Calculated properties

Calculations on Ta2Co2NiGe in Cmcm (element: Ni) with r²SCAN, with a core hole yield a mean Ni 2p3/2 binding energy with a core hole of 852.98 eV and a range of the Ni 2p3/2 binding energies over the sites of 0.00 eV.

With r²SCAN, with a core hole, we obtain for LaNiGe (lanthanum nickel germanide) in No. 109 (element: Ni) a mean Ni 2p3/2 binding energy with a core hole of 852.19 eV and a range of the Ni 2p3/2 binding energies over the sites of 0.00 eV.